Computed values

Compound & Case & Functional & Nearest-neighbor distance averaged over all atoms [Å] & out-of-plane distance between the outermost atoms [Å] & Lattice constant a [Å] & Unit-cell parameter b [Å] & Average of the 6 shortest interatomic distances from the Pt site [Å] \\
\hline
Sn2PtS5Se & sheet & GGA-PBE & 2.457 & 2.950 & 6.373 & 11.02 & 2.423 \\